Computed values

Formula	Space group	Method	Formation enthalpy [eV/atom]
tantalum tin telluride TaSn3Te8	#164	rev-vdW-DF2	-0.11